First-principles data

With r2SCAN+rVV10, we obtain for the reaction Bi (adatom) + Ge (top layer) → Bi (top layer) + Ge (adatom) (an adatom's exchange into the top layer) on clean Ge(001)-2×1 (2.56 nm² cell) (remark: not checked against measurements) an energy of the products relative to the reactants of 0.00 eV. Calculations on conversion of the ring species cyclo[C(CH2CH3)CH2CH2CHCHCH]* to cyclo[C(CH2CH3)CH2CHCHCHCH]* with release of H* onto Mo(110) with harmonic transition-state theory on r2SCAN+rVV10//rev-vdW-DF2 (remark: the same calculation in rev-vdW-DF2 missed its lab check on barriers) yield a 200 °C forward rate constant, log10(k/s⁻¹) of 11.9, a 300 °C forward rate constant, log10(k/s⁻¹) of 12.1, a 400 °C forward rate constant, log10(k/s⁻¹) of 12.3, a log10 of the reverse rate constant in s⁻¹ at 300 °C, per site at unit coverages of 5.5 and a log10 of the reaction probability per gas-surface collision at 300 °C of 0.0.